Calculations on ZrVSi2O7 [C2] (spins ferromagnetic) with PBEsol yield a net magnetization of 0.3 μB per atom.
With rev-vdW-DF2, we obtain for MnCdS2 (manganese cadmium sulfide) [P-4m2] (remark: not the ground state) a net magnetization of 1.2 μB per atom.
Calculations on intermetallic SrCo3 [R-3m] (on the lattice of SrCu3) with HSE06 yield a net magnetization of 1.3 μB per atom.
With PBEsol, we obtain for intermetallic FePd4Zn [P4/mmm] (+1.2% shear strain between [110] and [001]) (remark: not the ground state) a net magnetization of 0.0 μB per atom.
Calculations on CeCu2BiO2Se2 [P4mm] with HISS yield a net magnetization of 0.1 μB per atom.
Calculations on Pb2RuTaO6 [P4/mmm] with optB88-vdW yield a net magnetization of 0.1 μB per atom.
With mTASK, we obtain for Mo2WIn3O12 [C2/m] a net magnetization of 0.1 μB per atom.
With PBEsol, we obtain for V2Fe2PtNi3 [I4mm] (on the lattice of Mn2Fe2PtNi3) a net magnetization of 0.7 μB per atom.
With WC, we obtain for B2 cobalt monosilicide (-0.8% uniaxial strain along [001]) a net magnetization of 0.2 μB per atom.
With r²SCAN, we obtain for Ni8Si (nickel silicide) [I4/mmm] a net magnetization of 0.4 μB per atom.
Calculations on intermetallic MgLa2Co2 [Cmmm] (+1.2% uniaxial strain along [001]) with PBEsol yield a net magnetization of 0.3 μB per atom.
With HSE06, we obtain for FePdCu2 [I-4m2] (spins parallel) a net magnetization of 0.9 μB per atom.
With vdW-DF2, we obtain for MnZn7 [R-3m] a net magnetization of 0.0 μB per atom.
Calculations on Cs2KVBr6 (cesium potassium vanadium bromide) [Fm-3m] (spins ferromagnetic) with WC yield a net magnetization of 0.2 μB per atom.
Calculations on BaCa2CuSi2O8 [P-3m1] with r²SCAN yield a net magnetization of 0.1 μB per atom.
Calculations on MnMoFe2As4 (manganese molybdenum iron arsenide) [Pm] with PBEsol yield a net magnetization of 0.5 μB per atom.